First-principles data

When BrCl₅Cs₂Li₄ [I4̄2m, no. 121] is calculated with DFT-r2SCAN, the ΔHf is -2.1 eV per atom. When W2CSi [Pmn21] is calculated with DFT-r2SCAN, the ΔHf is 0.1 eV per atom. When GeSi₇Ti₂W₂ [P4mm, no. 99] is calculated with DFT-PBEsol, the ΔHf is -0.4 eV per atom. When AsLa₅P₄ [Immm, no. 71] is calculated with DFT-HSE06, the ΔHf is -1.8 eV per atom. We ran DFT (LDA) on Ga3Al2N2Sb3 [I-4m2] (remark: doubtful: it includes the strain energy of another functional's geometry) and found that its ΔHf is -0.1 eV per atom. We ran DFT-PBEsol on Al7P5As2 [R3m] and found that its ΔHf is -0.5 eV per atom. We ran DFT-HSE06 on intermetallic Ta₃In [Cmmm, no. 65] (remark: doubtful: it includes the strain energy of another functional's geometry) and found that its ΔHf is 0.0 eV per atom. We ran optB88-vdW on HgSTe₃Zn₃ [R3m, no. 160] and found that its ΔHf is -0.4 eV per atom. We ran DFT-PBEsol on Ag2CdPbSe2Te2 [Fmm2] and found that its ΔHf is -0.1 eV per atom. When the barium indium phosphide BaIn₂P₂ [P6₃/mmc, no. 194] is calculated with PET-OMat-S (machine-learned potential), the ΔHf is -0.6 eV per atom. We ran MS-B86bl on intermetallic Au₅In [P6̄2m, no. 189] and found that its ΔHf is -0.1 eV per atom. We ran vdW-DF2 on Au5GaSb [P4/mmm] and found that its ΔHf is 0.0 eV per atom. When intermetallic WCu₃ [P6₃/mmc, no. 194] is calculated with MACE-MPA-0 (machine-learned potential), the ΔHf is 0.4 eV per atom. We ran DFT (LDA) on intermetallic ScCu₂Al₃ [P6/mmm, no. 191] (remark: doubtful: it includes the strain energy of another functional's geometry) and found that its ΔHf is -0.4 eV per atom. We ran OFR2 on MoRhPt [I4mm] and found that its ΔHf is -0.3 eV per atom. When CsGeSbCl6 [P312] is calculated with DFT-r2SCAN, the ΔHf is -1.2 eV per atom. We ran TPSS on CaPtAl3 [I4mm] and found that its ΔHf is -0.6 eV per atom. We ran DFT-r2SCAN on As₃In₅OS₂ [Pmm2, no. 25] and found that its ΔHf is -0.6 eV per atom. When the zirconium titanium bismuth phosphide Zr₃TiBi₂P₂ [P3m1, no. 156] is calculated with DFT-PBEsol, the ΔHf is -1.0 eV per atom. When K3ScCl6 [R-3] is calculated with revTPSS (remark: doubtful: it includes the strain energy of another functional's geometry), the ΔHf is -2.1 eV per atom. When Co₃HfIn₃Zn₃Zr₂ [Imm2, no. 44] is calculated with r²SCAN+rVV10, the ΔHf is -0.2 eV per atom. When intermetallic MoNi₂Al [P6₃/mmc, no. 194] is calculated with DFT-r2SCAN, the ΔHf is -0.2 eV per atom. We ran rSCAN on the platinum copper antimonide PtCuSb₂ [P3̄m1, no. 164] (remark: doubtful: it includes the strain energy of another functional's geometry) and found that its ΔHf is -0.3 eV per atom. When BIn₂N₄Sc [C2/m, no. 12] is calculated with PET-OMat-S (machine-learned potential), the ΔHf is 0.1 eV per atom.